- SrCo2N2 (I4/mcm): PET-OMat-S (machine-learned potential) mean atomic volume 15.5 Å³/atom
- Rb3K2LiBi2 (R-3m, #166): MACE-MPA-0 (machine-learned potential) single-crystal elastic constant C44 2.96 GPa, Poisson's ratio (Voigt–Reuss–Hill average) 0.320
- Ti3C2Si (P6_3/mmc, #194), Ti-site Pt (Pt_Ti) (3-fold site), substituted fraction x = 1/24: r²SCAN D(E) averaged from about 0.4 eV below to about 0.4 eV above EF 0.326 states/eV per atom
- Hf2TaS4Se2 (P-3m1, #164), S-site As (As_S) (site 2 of 2), substituted fraction x = 1/16: r²SCAN+D3(BJ) D(E) averaged from about 0.4 eV below to about 0.4 eV above EF 0.253 states/eV per atom
- ordered In0.5Ga0.5Sb (Pmc2_1, #26), (110) slab, 11.6 Å thick film: MS0 computed Eg (direct) 0.691 eV [measured: bulk In0.5Ga0.5Sb (alloy, F-43m): band gap = 0.43 eV]
- Ca2Cu4Zn3Al (P-4m2, #115), neutral antisite Cu on the Zn sublattice (Cu_Zn) (4-fold site), vs. pure elements, 30 atoms/cell: vdW-DF-C09 (remark: doubtful: it includes the strain energy of another functional's geometry) energy of formation 0.51 eV
- PbCd3Se2Te2 (Cm), Sb substituting for Te (next to 4 Cd), 1 in 8: PET-OMat-S (machine-learned potential) energy of substitution 1.23 eV
- Sn7ZnO8 (Amm2, #38), Sn-site Cu (Cu_Sn) (site 2 of 5), substituted fraction x = 1/14: r²SCAN+rVV10 energy of substitution 1.87 eV
- TlAlPo2 (I4/mcm, #140), (101) slab, 8.1 Å thick film: HSE12 ionisation energy 5.06 eV
- Nb5Au2 (I4/mmm), neutral Au-on-Nb antisite (next to 14 Nb), 35-atom cell, Au-rich: PET-OMAD-S (machine-learned potential) energy of formation 0.08 eV
- PtAg4 (I4/m, #87): PET-OMat-S (machine-learned potential) arithmetic mean of the Voigt and Reuss shear moduli 31.89 GPa, modulus of elasticity (Hill average) 87.26 GPa, single-crystal elastic constant C11 147.1 GPa, single-crystal elastic constant C12 90.17 GPa, single-crystal elastic constant C13 95.53 GPa, single-crystal elastic constant C33 137.3 GPa
- cubic BAs (F-43m), (110) surface, 6.8 Å film: HSE06@PBE ionisation energy 5.65 eV